First-principles data

[optB88-vdW] Al2C3Ti5 (R-3m, rhombohedral) (remark: doubtful: it includes the strain energy of another functional's geometry): formation energy = -0.8 eV per atom
[vdW-DF-C09] FeLiNbO4 (Imma, orthorhombic), +3% shear deformation between [100] and [010]: computed bandgap = 0.0 eV
[DFT (PBE)] MnNiP (Pnma, orthorhombic): magnetization M = 0.7 μB/atom
[DFT (PBEsol)] HfO9Pb3Ti2 (Cmmm, orthorhombic) (remark: doubtful): hole conductivity effective mass (directional harmonic mean) = 0.451 m0